First-principles data

Q: What does r2SCAN meta-GGA give for MgZn₄S₃Se₂ in R3m?
A: The volume is 21.4 Å^3/atom.

Q: What does MACE-MPA-0 (machine-learned potential) give for CoPd₂Cu₃Sn₆ in P3m1?
A: The volume is 19.4 Å^3/atom.

Q: What does PET-MAD-S 1.6+D3(BJ) (machine-learned potential) give for C₁₄H₂₄Pb₂ in C2/m?
A: The volume is 11.1 Å^3/atom.

Task: estimate the r2SCAN meta-GGA result for Co₆Sn₅Al in Cmmm (spins ferromagnetic).
Answer: volume 14.6 Å^3/atom

Task: estimate the r2SCAN meta-GGA result for Cs₂KInH₄ in Cm.
Answer: volume 26.6 Å^3/atom

Task: estimate the r2SCAN+D3(BJ) result for Ga₆TeSe₂S₃ in P3m1 (+1% uniaxial strain along [1-100]).
Answer: volume 24.0 Å^3/atom

Task: estimate the MS-B86bl result for MgZrPdHg in F4̄3m.
Answer: volume 18.9 Å^3/atom

Q: What does GGA-PBEsol give for Pb₄N₂BrI in R3̄m?
A: The volume is 23.9 Å^3/atom.

Q: What does GGA-PBEsol give for PtCd₂Ag₂ in Cm?
A: The volume is 17.2 Å^3/atom.

Task: estimate the r2SCAN meta-GGA result for VCrB₂ in Amm2 (+0.75% biaxial strain in the (001) plane).
Answer: volume 8.7 Å^3/atom

Q: What does PET-OMAD-S (machine-learned potential) give for LaMg₅ in F4̄3m?
A: The volume is 25.6 Å^3/atom.

Q: What does DFT-LDA give for AgCuCdSiTe₄ in I4̄ (+1.6% biaxial strain in the (001) plane)?
A: The volume is 28.4 Å^3/atom.